DFT results

According to ωB97M-V//r2SCAN+rVV10, AlMe2Cl adsorbed on bare α-quartz SiO2(0001), closed by siloxane bridges (associative (non-dissociative) adsorption at 0.70 nm⁻²) (remark: not checked against measurements; counts from the monomer, though the vapour can be largely dimers) has an adsorption energy, defined as E(adsorbate/surface) − E(surface) − E(free adsorbate) of -0.65 eV.
According to HSE06-D3//r2SCAN+rVV10, CH4 adsorption on Si(100)-2×1 with a single Cl on each atom of every dimer (associative (non-dissociative) adsorption at 0.85 nm⁻²) (remark: not checked against measurements) has an adsorption energy, defined as E(adsorbate/surface) − E(surface) − E(free adsorbate) of -0.12 eV.
According to RPBE-D3//r2SCAN+rVV10, SiH2(NMe2)2 adsorbed on bare monoclinic HfO2(-111) (associative (non-dissociative) adsorption at 0.76 nm⁻²) (remark: not checked against measurements) has an adsorption energy, defined as E(adsorbate/surface) − E(surface) − E(free adsorbate) of -1.74 eV.
At the r2SCAN+rVV10//rev-vdW-DF2 level, Ru(10-15) with adsorbed N2H4 (remark: the same calculation in rev-vdW-DF2 missed its lab check) shows an energy of adsorption (negative = exothermic) of -2.25 eV and a formation energy ΔEf with respect to gaseous NH3 and H2 of -0.20 eV.
According to optB88-vdW//rev-vdW-DF2, Mo(PhEt)2 adsorbed on Mo(321) (PhEt: ethylbenzene) (remark: the same calculation in rev-vdW-DF2 missed its lab check) has an energy of adsorption (negative = exothermic) of -5.53 eV and a formation energy relative to Mo(s), CH4(g) and H2(g) of 10.73 eV.
At the RPBE-D3//r2SCAN+rVV10 level, MgCp2 adsorbed on hydroxylated α-Al2O3(0001), with 15.3 bridging OH per nm² (coverage 0.73 per nm², intact) (remark: not checked against measurements; partly dissociated, with a bond stretched by over 18%) shows an adsorption energy, defined as E(adsorbate/surface) − E(surface) − E(free adsorbate) of -1.01 eV.